DFT results

ZrMoS4 in P-6m2 was studied in PBE+D3(BJ), where its mean atomic volume equals 19.3 Å³/atom.